First-principles data

optB88-vdW run on Ti3Ir2CuGa2Al (Amm2) finished: volume per atom = 15.0 A^3/atom
MS-PBEl run on ordered Sc₄ZrMg₀.₅Zn₀.₅ (I4/mmm) finished: calculated energy gap = 0.00 eV
EAM (force field) run on TiAl₂ (Cmmm), +2.25% shear strain between [100] and [001] (remark: without LO-TO splitting) finished: highest Γ-point phonon frequency = 404 cm^-1
DFT (LDA) run on Bi2Te3-type diindium tritelluride, -2.4% uniaxial strain along [0001] finished: electronic DOS in a window of about ±0.2 eV centered on the Fermi energy = 0.300 states/eV per atom
LAK run on SrHfPt (P4/nmm) finished: electronic DOS in a window of about ±0.2 eV centered on the Fermi energy = 0.912 states/eV per atom
PET-OMAD-S (machine-learned potential) run on CaCdCu₄O₆ (Pmm2), +3% biaxial strain in the (100) plane finished: elastic strain energy = 6.166 meV atom⁻¹, mean in-plane stress (negative in compression) = 2.639 GPa
PET-OMat-S (machine-learned potential) run on ordered In₀.₂₅Ga₀.₂₅Al₀.₅N (P4̄2m) finished: volume per atom = 12.1 A^3/atom
hybrid DFT (HSE06) run on ordered PbSe₀.₇₅Te₀.₂₅ (Cmmm) finished: calculated energy gap = 0.64 eV
PBEsol+DMFT run on ScZrRhCu (F4̄3m), +0.75% biaxial strain in the (001) plane finished: highest long-lived on-site d-electron moment in the paramagnetic (PM) phase = 0.056 μ_B, maximum instantaneous local moment of a d shell = 1.219 μ_B, mass enhancement factor = 1.020
DFT-PBEsol run on ordered NaMgP₀.₅As₀.₅ (P4mm) (remark: doubtful) finished: ε∞ (isotropic average) = 7.537, average lattice thermal conductivity at 300 K = 1.974 W m-1 K-1, κph(300 K) perpendicular to the c axis = 2.296 W m-1 K-1, κL,c(300 K) = 1.332 W m-1 K-1, average κL at 300 K (isotopically pure) = 1.997 W m-1 K-1, direction-averaged n(0) = 2.745
AM05 run on ordered Cd₀.₅Mg₀.₅S₀.₂₅Te₀.₇₅ (P3m1) finished: calculated energy gap = 1.29 eV
DD-RSH-CAM run on Cs2AuAs (Cmcm), +1.5% biaxial strain in the (001) plane, other dimensions held finished: calculated minimum direct band gap = 1.971 eV